At the PBEsol level, intermetallic CuIn2Sn2 (C2/c) (ε_[010] = -4.5%, uniaxial) (remark: doubtful) shows an applied uniaxial stress (σ > 0 for tension) of -1.392 GPa.

According to GFN1-xTB (tight binding), ordered Sn0.75Ge0.25 (C2/m) (ε_[100] = -0.75%, uniaxial) (remark: doubtful: it relaxed to a cell whose proportions differ from the given one's by over 8%) has an applied uniaxial stress (σ > 0 for tension) of -1.663 GPa.